{"formula": "carbon interstitial at the coincident-site interface joining the tetragonal polymorph of WSi₂(110) to the N-terminated TiN(111) face", "case": "0.71 nm² of interface per solute atom, surface cell ratio 4:9, relative rotation 0.2°, residual TiN strain 1.2% / 0.4%", "xc": "r²SCAN", "remark": "not checked against measurements; an idealized interface, with no sites tried inside the TiN", "surface segregation energy of an interstitial solute from bulk WSi₂ onto the TiN fracture surface (< 0 when bound) [eV]": -3.73}